Task: estimate the DFT-PBEsol result for the band of the rock of NH2 bonded to Si (the higher in wavenumber of 2 such; one mode per cell) at the reacting site after the step N-H* + MoO2Cl2 → N-MoO2Cl* + HCl on (NH2 + H)/Si(100)-(2×1) with one pair on every dimer and all pairs oriented alike along the row (1.2 nm² cell) (remark: not checked against measurements; the product may have lower forms).
Answer: I_IR per cell (E ⊥ surface) 0.1 km/mol

Q: What does rev-vdW-DF2 give for the band of the Si-C stretch of CH3 bonded to Si (mixed with the skeletal bend at Si bonded to C, two N and O; one mode per cell) at the reacting site after the step O-H* + SiMe2(NMe2)2 → O-SiMe(NMe2)2* + CH4 on a-SiO2 (4.1 OH/nm²) (1.5 nm² cell) (remark: not checked against measurements; one small patch, and a learned potential made the glass; the product may have lower forms)?
A: The I_IR per cell (E ⊥ surface) is 18 km/mol.